Computed values

| crystal | system | method | remark | ⁶⁹Ga isotropic hyperfine coupling [MHz] | axial hyperfine coupling constant b of ⁶⁹Ga (with A∥ = a + 2b) [MHz] |
|---|---|---|---|---|---|
| GaN | Ca_Ga–P_N pair, charge 0, spin 1/2, about C3v symmetry, nucleus: Ga with 4 N at 1.91 to 2.01 Å, 5.11 Å from the atom with the most spin, mean of 3 alike | r²SCAN on HSE06 geometries | the isotropic part lacks core polarization; in a test radical the isotropic part was over 25% off the all-electron value | -5.50 | 1.02 |